Computed values

We ran rev-vdW-DF2 on RuCl2(CO)3 adsorbed on Ru-precovered (22.3 nm⁻²) Al-terminated RuAl(100) (surface cell area 1.07 nm²) (remark: the layer rearranges into a lower form than its reference; an adsorbed state may be short-lived; it may split as it lands; the layer has a lower arrangement that the search missed; the layer is metastable) and found that its longest Ru-Cl bond length within the adsorbate is 2.69 Å.